At the harmonic transition-state theory on optB88-vdW//rev-vdW-DF2 level, the reaction Ru(C2H5)Cp(CO)2* → Ru(C2H4)Cp(CO)2* + H* on Ru(0001) precovered with 3.1 C2H5 per nm² (supercell area of 1.59 nm²) (remark: the same calculation in rev-vdW-DF2 missed its lab check on clean surfaces' barriers; the barrier may be too high, as the path starts above the reactants' lowest state; may be too fast, as any rise to the separated fragments isn't counted) shows a base-10 logarithm of the forward reaction rate constant in s⁻¹ at 200 °C of 3.4, a base-10 logarithm of the forward reaction rate constant in s⁻¹ at 300 °C of 5.1, a base-10 logarithm of the forward reaction rate constant in s⁻¹ at 400 °C of 6.3 and a log₁₀ of the reaction probability per gas-surface collision at 300 °C, without blocking by the layer of 0.0. At the harmonic transition-state theory on rev-vdW-DF2 level, CH$_{3}$C(ads) → CH$_{3}$(ads) + C(ads) on Mo(321) (remark: this method missed its lab check on barriers) shows a base-10 logarithm of the forward reaction rate constant in s⁻¹ at 200 °C of 2.2, a base-10 logarithm of the forward reaction rate constant in s⁻¹ at 300 °C of 4.2, a base-10 logarithm of the forward reaction rate constant in s⁻¹ at 400 °C of 5.6 and a log10 of the reverse reaction rate per site in s⁻¹ at unit coverages and 300 °C of 0.9. At the harmonic transition-state theory on r2SCAN+rVV10//rev-vdW-DF2 level, Rh(C2H4)Cl2(ads) → RhCl2(ads) + C2H4(ads) on Rh(111) (remark: the same calculation in rev-vdW-DF2 missed its lab check on barriers; the slab's lower magnetic state isn't used) shows a base-10 logarithm of the forward reaction rate constant in s⁻¹ at 200 °C of 8.6, a base-10 logarithm of the forward reaction rate constant in s⁻¹ at 300 °C of 9.2, a base-10 logarithm of the forward reaction rate constant in s⁻¹ at 400 °C of 9.7 and a log10 of the reverse reaction rate per site in s⁻¹ at unit coverages and 300 °C of 8.2.